Simulation summary

Compound, Space group, Case, Functional, Remark, Principal ¹⁷O hyperfine value (smallest in size) [MHz], Principal ¹⁷O hyperfine value (middle in size) [MHz], Principal ¹⁷O hyperfine value (largest in size) [MHz], Core-polarization part of the isotropic ¹⁷O hyperfine coupling [MHz]
monoclinic HfO2, P2_1/c, "substitutional nitrogen on the oxygen site, charge 0, spin 1/2, on the O site with 3 Hf at a mean 2.08 Å, about C1 symmetry, nucleus: O with 3 Hf at 2.04 to 2.14 Å, 2.8 Å from the atom with the most spin", HSE06 hybrid DFT, this charge is never the stable one, -3.32, -3.58, -18.8, 4.10
alpha-quartz SiO2, -, "boron-tin pair (B_Si–Sn_Si), charge 0, spin 1/2, about C1 symmetry, nucleus: O with 2 Si at 1.60 to 1.61 Å, 4.34 Å from the atom with the most spin", HSE06 hybrid DFT, -, 2.07, 2.21, -7.18, 2.43